Task: estimate the r2SCAN meta-GGA result for Gd-doped wurtzite GaN with Gd on 8.33% of cation sites ((0001) film, ε_xx = ε_yy = +3%, single SQS cell (Ga44Gd4N48)) (remark: not checked against measurements).
Answer: piezoelectrically stiffened longitudinal sound velocity along the c axis 7.11 km/s

Task: estimate the DFT-LDA result for Mg and Ta co-doped wurtzite GaN (4.17% and 2.08% of cation sites, respectively) (σ = 0, single SQS configuration, Ga45Mg2TaN48) (remark: not checked against measurements).
Answer: piezoelectrically stiffened longitudinal sound velocity along the c axis 7.88 km/s

Task: estimate the DFT-LDA result for oxygen-doped wurtzite Ga0.75Sc0.25N (6.25% of the anion sites) with 2.08% compensating cation vacancies (σ = 0, single SQS configuration, Ga35Sc12N45O3) (remark: not checked against measurements).
Answer: piezoelectrically stiffened longitudinal sound velocity along the c axis 7.09 km/s

Q: What does r2SCAN+rVV10 give for Sc-doped wurtzite GaN with Sc on 37.5% of cation sites (σ = 0, single SQS configuration, Ga30Sc18N48) (remark: not checked against measurements)?
A: The piezoelectrically stiffened longitudinal sound velocity along the c axis is 7.01 km/s.

Task: estimate the r2SCAN+rVV10 result for Y-doped wurtzite Al0.75Sc0.25N with Y on 16.7% of cation sites ((0001) film, ε_xx = ε_yy = -3%, single SQS cell (Al28Sc12Y8N48)) (remark: not checked against measurements).
Answer: piezoelectrically stiffened longitudinal sound velocity along the c axis 8.41 km/s

Q: What does DFT (PBEsol) give for wurtzite GaN with Mg on 18.8% of the cation sites and compensating vacancies on 6.25% of the N sites (σ = 0, single SQS configuration, Ga39Mg9N45) (remark: not checked against measurements)?
A: The piezoelectrically stiffened longitudinal sound velocity along the c axis is 7.43 km/s.

Task: estimate the r2SCAN+rVV10 result for Mg-doped wurtzite ZnO with Mg on 50% of cation sites ((0001) film, ε_xx = ε_yy = -2%, single SQS cell (Zn24Mg24O48)) (remark: not checked against measurements).
Answer: piezoelectrically stiffened longitudinal sound velocity along the c axis 7.59 km/s

Q: What does DFT-LDA give for wurtzite Zn0.67Mg0.33O with Zr on 2.08% of the cation sites and compensating vacancies on 2.08% of the cation sites (stress-free, one quasi-random Zn30Mg16ZrO48 cell) (remark: not checked against measurements)?
A: The piezoelectrically stiffened longitudinal sound velocity along the c axis is 6.17 km/s.